Computed values

clean 2-layer Ge/Si(001)-2×1, neutral Sb atom on Si's site, surface cell area 2.36 nm² | r2SCAN+rVV10 (remark: this method missed its lab check; includes a rearrangement of the surface; may include the trapping of the dopant's carrier) | E_seg(9→3), site below a dimer row, negative = favourable -0.46 eV